GaAl3SbAs3 in P3m1; PET-OMAD-S (machine-learned potential); incompressibility: 60 GPa
NiTiO3 in Pnma; rigid-ion Morse (force field); incompressibility: 189 GPa
NaCl-type NpP; LDA; incompressibility: 108 GPa
Co2InLu in Pmma; PET-OMat-S (machine-learned potential); incompressibility: 94 GPa
AgBrGa2S3 in Cm; PET-MAD-S 1.6 (machine-learned potential); incompressibility: 35 GPa
AlInPSb in P-4m2; PET-OMAD-S (machine-learned potential); incompressibility: 57 GPa
BeCu3Te4 in P-43m; SevenNet-0 (machine-learned potential); incompressibility: 59 GPa
UV2 in Fd-3m; r2SCAN; incompressibility: 153 GPa
AgCaLaS2Se in Cmcm; MACE-MPA-0 (machine-learned potential); incompressibility: 41 GPa
FeGaRu2 in Fm-3m, pressure: 6 GPa; SevenNet-0 (machine-learned potential); incompressibility: 230 GPa
Al3Ir2Nb in P4/mmm; r2SCAN; incompressibility: 206 GPa
YOs2 in Fd-3m; PBEsol; incompressibility: 228 GPa
PdAuIn2 in P-3m1; MACE-MPA-0 (machine-learned potential); incompressibility: 73 GPa
La2Cu2S5 in P42/m; PBEsol; incompressibility: 74 GPa
Co5NiPt4 in P3m1; MACE-MPA-0 (machine-learned potential); incompressibility: 219 GPa
AgAlPbTe4 in I-4; MACE-MPA-0 (machine-learned potential); incompressibility: 20 GPa